Simulation summary

Compound  Space group  System  Method  Result
(010)-oriented wurtz-kesterite Ag2ZnSiS4 surface  -  terminated by S over AgZnS  r2SCAN  surface energy σ 0.28 J/m^2
(110)-oriented Zr4CN3 surface  Pm-3m  terminated by a half layer of Zr2N2 over Zr2CN  r2SCAN  azimuthally averaged tensile surface stress 1.8 N/m